ZrS2 (space group P-3m1) (1T, tensile strain along [0001] with all other stresses allowed to relax) was studied in r2SCAN+rVV10, where its shortest Zr-S distance (among the unstrained crystal's neighbours, at the highest stress) equals 2.57 Å and its longest Zr-S distance (among the unstrained crystal's neighbours, at the highest stress) equals 2.57 Å.